Simulation summary

Task: estimate the RPBE + transition-state theory with r2SCAN vibrations result for the silicon vacancy defect on the (112) surface (Si termination) of C11b-structured WSi2 (lowest-energy surface reconstruction found within the (1×1) cell) (remark: the same calculation in r2SCAN missed its lab check on pure metals' adatoms; may depend on the cell's size; this form of the face wouldn't be stable in equilibrium).
Answer: log10 of the defect diffusion coefficient along [11-1] in cm²/s at 300 °C -9.8